First-principles data

LaPtSb (F-43m, No. 216) by DFT-r2SCAN -> energy liberated on incorporation of N2 0.63 eV per molecule, relative mass taken up as N2 in the first step 3.1 %
ErIrSb (F-43m) by r²SCAN+rVV10 -> energy liberated on incorporation of N2 4.04 eV per molecule
PuMn2Ge2 (I4/mmm, No. 139) by DFT-r2SCAN -> energy liberated on incorporation of N2 2.65 eV per molecule, relative mass taken up as N2 in the first step 4.2 %
GdZnGe (P63/mmc) by DFT-r2SCAN -> energy liberated on incorporation of N2 2.84 eV per molecule, relative mass taken up as N2 in the first step 3.2 %
CaMn2Ge2 (I4/mmm, No. 139), species: N2 by DFT-PBE -> energy liberated on incorporation of N2 1.90 eV per molecule, relative mass taken up as N2 in the first step 1.6 %
GdPd2Au2 (Cmmm, No. 65) by DFT-r2SCAN -> energy liberated on incorporation of N2 1.56 eV per molecule, relative mass taken up as N2 in the first step 1.0 %